At the mBEEF level, tetragonal Na$_2$BaSiTe$_4$ (space group I-42m) shows a formation energy of -1.02 eV/atom.